First-principles data

Formula & Theory & Result \\
\hline
elementary step Rh(cyclo[CH$_{2}$CHCHCHCHCH])(ads) → Rh(ads) + cyclo[CH$_{2}$CHCHCHCHCH](ads) on the Rh(211) surface & rev-vdW-DF2 & rhodium-carbon distance in the activated complex (bond being broken) 3.25 Å; ν‡ (magnitude of the imaginary frequency, fixed slab) 95 cm^-1; total net Bader charge of the adsorbed species in the TS geometry -0.13 e; ZPE difference between transition state and initial state -0.01 eV \\
the reaction Rh(CH3CH(CH2)CH3)(PF3)2* + H* → Rh(PF3)2* + CH3CH(CH3)CH3* on Al/Rh-terminated RhAl(110) & rev-vdW-DF2 & rhodium-carbon distance in the activated complex (bond being broken) 2.35 Å; C-H separation at the saddle point for the nascent bond 1.61 Å; ν‡ (magnitude of the imaginary frequency, fixed slab) 805 cm^-1; total net Bader charge of the adsorbed species in the TS geometry -0.91 e; ZPE difference between transition state and initial state 0.00 eV \\